First-principles data

- GaAlPSe(0001) (R3m, rhombohedral): DD-RSH-CAM, with the vacuum from r²SCAN+rVV10 ionisation energy by DD-RSH-CAM 5.11 eV, electron affinity by DD-RSH-CAM 2.98 eV
- GaAlS₃(0001) (R3̄m, rhombohedral): DD-RSH-CAM, with the vacuum from r²SCAN+rVV10 ionisation energy by DD-RSH-CAM 8.18 eV, electron affinity by DD-RSH-CAM 4.96 eV
- Rb4In2O3 (C2/m), (110) surface: DD-RSH-CAM, with the vacuum from r²SCAN+rVV10 ionisation energy by DD-RSH-CAM 2.28 eV, electron affinity by DD-RSH-CAM 0.23 eV
- TlBi₄O₄Cl₇(010) (C222₁, orthorhombic): DD-RSH-CAM, with the vacuum from r²SCAN+rVV10 ionisation energy by DD-RSH-CAM 8.45 eV, electron affinity by DD-RSH-CAM 4.87 eV
- TlAlO₂(110) (Ima2, orthorhombic): DD-RSH-CAM, with the vacuum from r²SCAN ionisation energy by DD-RSH-CAM 6.25 eV, electron affinity by DD-RSH-CAM 1.81 eV
- ZnNiF6 (P312), (0001) surface: DD-RSH-CAM, with the vacuum from r²SCAN+rVV10 ionisation energy by DD-RSH-CAM 14.24 eV, electron affinity by DD-RSH-CAM 6.33 eV
- CdIn2S4 (I-4), (100) surface: DD-RSH-CAM, with the vacuum from r²SCAN+rVV10 ionisation energy by DD-RSH-CAM 8.04 eV, electron affinity by DD-RSH-CAM 4.93 eV
- HgBe₂F₆(100) (C2/c, monoclinic): DD-RSH-CAM, with the vacuum from r²SCAN+rVV10 ionisation energy by DD-RSH-CAM 13.93 eV, electron affinity by DD-RSH-CAM 4.65 eV
- HgTh(AsO₄)₂(100) (I4̄m2, tetragonal): DD-RSH-CAM, with the vacuum from r²SCAN+rVV10 ionisation energy by DD-RSH-CAM 9.58 eV, electron affinity by DD-RSH-CAM 4.12 eV
- MgTeO₄(010) (Cmmm, orthorhombic): DD-RSH-CAM, with the vacuum from r²SCAN+rVV10 ionisation energy by DD-RSH-CAM 9.90 eV, electron affinity by DD-RSH-CAM 5.39 eV
- Li₂TiCl₆(001) (C2/m, monoclinic): DD-RSH-CAM, with the vacuum from r²SCAN+rVV10 ionisation energy by DD-RSH-CAM 9.67 eV, electron affinity by DD-RSH-CAM 4.49 eV
- TlInBr₄Cl₂(001) (C2, monoclinic): DD-RSH-CAM, with the vacuum from r²SCAN+rVV10 ionisation energy by DD-RSH-CAM 8.86 eV, electron affinity by DD-RSH-CAM 4.99 eV